Formula, Symmetry, Case, Method, Enthalpy of formation [eV/atom], expt.
CsNbWO6, P212121, -, DFT-r2SCAN, -2.6, -
Zn2In(BO3)Cl2, R32, -, DFT-r2SCAN, -1.7, -
ScCoLi₂O₄, R3̄m, -, r2SCAN+rVV10, -2.5, -
Ga₂InLu, P4/mmm, -, DFT-PBE, -0.4, -
MgAlSiN3, Cc, -, DFT-PBEsol, -1.3, -
Tc₂ReTi, Fm3̄m, -, DFT-r2SCAN, -0.3, -
CuLaSi, P6̄m2, -, r2SCAN+rVV10, -0.7, -
CuAlBr4, P-42c, -, r2SCAN+rVV10, -1.0, -
SnCrCsSe₄, Pm, -, r2SCAN+rVV10, -0.9, -
PdNiSc₂, Fm3̄m, -, DFT-r2SCAN, -0.7, -
MnRhZn2, Fm-3m, -, DFT-r2SCAN, -0.4, -
trisodium niobate, I4̄2m, -, DFT-r2SCAN, -2.4, -
NbLuB₄, P6/mmm, -, DFT-r2SCAN, -0.9, -
perovskite-type YRh3B, Pm-3m, -, DFT-r2SCAN, -0.8, -
GaV₃Ta₂, Amm2, -, DFT-r2SCAN, -0.2, -
InMg₂Li, F4̄3m, no spin, DFT-r2SCAN, -0.2, -
LaCsF₄, P4/mmm, -, DFT-r2SCAN, -3.9, -
CrWP₂, P6̄m2, -, DFT-r2SCAN, -0.4, -
TlLi₄Te₃, P4/mmm, -, DFT-r2SCAN, -0.9, -
Fe₂YSiC, Cmcm, -, DFT-r2SCAN, -0.4, -
La₃BN, Cmcm, -, DFT-PBEsol, -0.4, -
Au₃Cs, P6̄2m, -, DFT-r2SCAN, -0.3, -
Na₂SiO₆, P321, -, DFT-r2SCAN, -1.3, -
AuK₃CsSb, Cmcm, -, DFT-r2SCAN, -0.5, -
Hg₂MoO₄·H₂O, Pbcn, -, DFT-r2SCAN, -1.2, -
Au₃Cu₂Sr, P6/mmm, -, DFT-PBEsol, -0.3, -
β-manganese(IV) oxide, P4₂/mnm, -, r2SCAN+U, -1.8, "formation enthalpy -520.03 kJ/mol (pyrolusite, β)"
Na2HgSnS4, I-4, -, r2SCAN+rVV10, -0.8, -
ZnSrI₄, I4̄2m, -, r2SCAN+rVV10, -1.3, -
LaLiI₂, P6₃/mmc, -, r2SCAN+rVV10, -1.3, -
VKBr₆, Pa3̄, -, r2SCAN+rVV10, -1.0, -
cubic Laves phase SrPd2, Fd-3m, -, DFT-PBEsol, -0.6, -